C16H20Cl2FeMnN6O2 in No. 2 | r2SCAN+rVV10 | Pugh ratio (K/G): 1.85 | longitudinal wave speed cL: 3.83 km s⁻¹ | transverse sound velocity: 2.14 km s⁻¹ | average elastic wave velocity vm: 2.39 km s⁻¹ | θD: 334 K | minimum lattice thermal conductivity: 1.0 W/(m K)
C22H28Cl6O9 in No. 160 | r2SCAN+rVV10 | Pugh ratio (K/G): 2.81 | longitudinal wave speed cL: 3.63 km s⁻¹ | transverse sound velocity: 1.78 km s⁻¹ | average elastic wave velocity vm: 2.00 km s⁻¹ | θD: 275 K | minimum lattice thermal conductivity: 0.85 W/(m K)
GdV2O4 in C2 | r2SCAN+U | Pugh ratio (K/G): 2.43 | longitudinal wave speed cL: 6.35 km s⁻¹ | transverse sound velocity: 3.27 km s⁻¹ | average elastic wave velocity vm: 3.66 km s⁻¹ | θD: 483 K | minimum lattice thermal conductivity: 1.4 W/(m K)
CaAg2AlS4 in No. 121 | r2SCAN meta-GGA (remark: metallic, and in good metals electrons carry most of the heat) | Pugh ratio (K/G): 3.20 | longitudinal wave speed cL: 4.53 km s⁻¹ | transverse sound velocity: 2.13 km s⁻¹ | average elastic wave velocity vm: 2.39 km s⁻¹ | θD: 259 K | minimum lattice thermal conductivity: 0.65 W/(m K)